Task: estimate the r2SCAN meta-GGA result for a N–N defect pair (NC–NC) in 4H-SiC [No. 186] (4H polytype, charge 0, on the C site with 4 Si at 1.89 Å and the C site with 4 Si at 1.88 to 1.90 Å, atom: Si with 2 C at 1.84 Å, 1 N at 1.86 Å and 3 Si at 2.40 to 2.58 Å, 1.9 Å from the defect).
Answer: ground-state Bader charge of Si 1.83 e and Δq_Bader(Si) relative to the pristine bulk -0.91 e